Calculated properties

B₄N₃P in R3̄m, No. 166, isolated sheet, 3 layers / PBE+D3 (remark: doubtful) / ionization potential 5.76 eV
InGa₃Al₂N₆ in P4̄m2, No. 115, Hg at the In position, 1 in 4 / DFT-PBEsol (remark: doubtful: it includes the strain energy of another functional's geometry) / substitution energy 2.94 eV